Simulation summary

In2GaP2Sb [Imm2]; HSE06; length of lattice vector a 4.232 Å; b-axis lattice constant 12.57 Å; c 5.993 Å; density 5.032 g cm⁻³; average nearest-neighbor distance 2.481 Å; separation of the closest pair of atoms 2.378 Å
In<sub>3</sub>Ga<sub>5</sub>Se<sub>6</sub>S<sub>2</sub> [No. 6], neutral missing sulfur atom (next to 3 Ga), calculated in a cell of 32 atoms; r²SCAN+D3(BJ) (remark: doubtful: the cell, or its vacuum, may be too small for this result); avg. 1NN radial relaxation around the defect (+ outward, − inward) 0.373 Å; maximum atomic displacement in the host lattice 0.736 Å
CaLaAgTe<sub>3</sub> (1 1 0) surface [No. 11], 7.7 Å slab; MACE-MPA-0+D3(BJ) (machine-learned potential); surface energy per unit area 0.78 J m⁻²
W [Im-3m], Al substituting for W, 1 in 32; HISS; DOS near E<sub>F</sub> (about ±0.4 eV) 0.263 states/eV per atom